| formula | space group | case | method | remark | energy of substitution [eV] |
|---|---|---|---|---|---|
| 1T-SnSe2 | - | rhodium incorporated on the tin sublattice (Rh_Sn), substituted fraction x = 1/9 | r2SCAN+D3(BJ) | - | 0.07 |
| Al9 Co2 Sr1 | No. 191 | iron incorporated on the cobalt sublattice (Fe_Co), substituted fraction x = 1/4 | BEEF-vdW | - | 0.52 |
| C7 Ti1 Zr6 | No. 12 | scandium incorporated on the zirconium sublattice (Sc_Zr) (site 1 of 3), substituted fraction x = 1/18 | PBEsol | - | 0.98 |
| Be1 Cl3 Cs1 | No. 12 | iodine incorporated on the chlorine sublattice (I_Cl) (3-fold site), substituted fraction x = 1/18 | PET-OMat-S (machine-learned potential) | - | 1.44 |
| ferroelectric LiNbO3 | No. 161 | silicon incorporated on the lithium sublattice (Si_Li), substituted fraction x = 1/8 | HSE06 | doubtful: it includes the strain energy of another functional's geometry | 3.09 |
| Pt1 Se2 Te2 Zr1 | No. 156 | iodine incorporated on the selenium sublattice (I_Se) (next to 3 Zr), substituted fraction x = 1/8 | r2SCAN+rVV10 | doubtful: it includes the strain energy of another functional's geometry | 0.44 |
| ScOsGe | P-62m | As substituting for Ge (next to 6 Os and 3 Sc), 1 in 9 | MACE-MPA-0 (machine-learned potential) | - | 0.01 |
| Ga2 In1 Sb3 | No. 156 | silicon incorporated on the antimony sublattice (Si_Sb) (site 3 of 6), substituted fraction x = 1/18 | r2SCAN+D3(BJ)-ATM | - | 0.89 |
| monoclinic fergusonite LuNbO4 | - | manganese incorporated on the niobium sublattice (Mn_Nb), substituted fraction x = 1/4 | PBEsol | doubtful: two programs disagree under PBEsol | 5.10 |
| As1 Be2 P3 Si2 | No. 5 | tellurium incorporated on the arsenic sublattice (Te_As), substituted fraction x = 1/6 | HSE06 | doubtful: it includes the strain energy of another functional's geometry | 1.70 |
| Ge2 La1 Li1 | No. 62 | arsenic incorporated on the germanium sublattice (As_Ge) (4-fold site), substituted fraction x = 1/16 | PBEsol | - | -0.26 |
| CsCl-type MnPd | - | bismuth incorporated on the manganese sublattice (Bi_Mn), substituted fraction x = 1/16 | N12 | doubtful: it includes the strain energy of another functional's geometry | -0.11 |
| As1 Fe2 P1 Sr1 | No. 107 | lead incorporated on the arsenic sublattice (Pb_As), substituted fraction x = 1/5 | HSE06 | - | 2.65 |
| Al1 La1 Pd4 | No. 65 | hafnium incorporated on the lanthanum sublattice (Hf_La), substituted fraction x = 1/6 | rev-vdW-DF2 | doubtful: it includes the strain energy of another functional's geometry | 1.69 |
| L12 Ni3Ge | No. 221 | manganese incorporated on the germanium sublattice (Mn_Ge), substituted fraction x = 1/8 | BEEF-vdW | doubtful: it includes the strain energy of another functional's geometry | 0.85 |
| C3 Hf8 N2 | No. 12 | sulfur incorporated on the carbon sublattice (S_C) (site 2 of 2), substituted fraction x = 1/6 | rev-vdW-DF2 | doubtful: it includes the strain energy of another functional's geometry | 0.59 |
| Cu2 In2 Pd1 Pt1 Zr2 | No. 115 | nickel incorporated on the copper sublattice (Ni_Cu) (site 1 of 2), substituted fraction x = 1/8 | HSE06 | - | 0.05 |
| Mg1 Ni1 O4 Pd1 | No. 74 | iridium incorporated on the palladium sublattice (Ir_Pd), substituted fraction x = 1/4 | BEEF-vdW | doubtful: it includes the strain energy of another functional's geometry | -0.77 |
| chalcopyrite CuAlTe2 | - | tin incorporated on the copper sublattice (Sn_Cu), substituted fraction x = 1/10 | r²SCAN | doubtful | 2.74 |
| Co5 Si3 | No. 193 | copper incorporated on the cobalt sublattice (Cu_Co) (8-fold site), substituted fraction x = 1/20 | r²SCAN | doubtful: the cells may be in different spin or electronic states, so their differences needn't come from the stated change | 0.65 |
| Al4 As1 In2 N5 | No. 156 | cadmium incorporated on the indium sublattice (Cd_In) (site 1 of 2), substituted fraction x = 1/6 | r2SCAN+SOC | - | 0.44 |
| Si1 Zr2 | No. 140 | niobium incorporated on the silicon sublattice (Nb_Si), substituted fraction x = 1/8 | WC | doubtful: it includes the strain energy of another functional's geometry | 3.56 |
| MgCu2-type LaAl2 | - | gallium incorporated on the aluminum sublattice (Ga_Al), substituted fraction x = 1/16 | vdW-DF3-opt1 | doubtful: it includes the strain energy of another functional's geometry | -0.15 |
| SrNi2Al9 | P6/mmm | Pd substituting for Ni, 1 in 12 | r2SCAN+rVV10 | - | 0.06 |
| Rh | Fm-3m | Co substituting for Rh, 1 in 27 | HSE06 | doubtful: it includes the strain energy of another functional's geometry | -0.39 |
| As3 Cu1 Ge2 | No. 9 | silicon incorporated on the germanium sublattice (Si_Ge) (site 1 of 2), substituted fraction x = 1/12 | TM | doubtful: it includes the strain energy of another functional's geometry | -0.07 |
| Cu1 In1 La1 | No. 157 | magnesium incorporated on the indium sublattice (Mg_In), substituted fraction x = 1/9 | PBEsol | - | 0.69 |
| Nd1 P1 | No. 225 | calcium incorporated on the neodymium sublattice (Ca_Nd), substituted fraction x = 1/16 | SevenNet-l3i5 (machine-learned potential) | - | 0.89 |
| B1 Ga1 Ru2 | No. 11 | zinc incorporated on the gallium sublattice (Zn_Ga), substituted fraction x = 1/8 | r2SCAN+SOC | doubtful: it includes the strain energy of another functional's geometry | 0.40 |
| MgZn3Se2Te2 | P3m1 | Al substituting for Zn (next to 1 Se and 3 Te), 1 in 12 | r2SCAN+rVV10 | - | 1.16 |
| N3 Sc2 Zr1 | No. 164 | molybdenum incorporated on the zirconium sublattice (Mo_Zr), substituted fraction x = 1/4 | BEEF-vdW | - | 3.04 |
| Co1 Ta2 | No. 140 | palladium incorporated on the cobalt sublattice (Pd_Co), substituted fraction x = 1/8 | AM05 | doubtful: it includes the strain energy of another functional's geometry | 0.49 |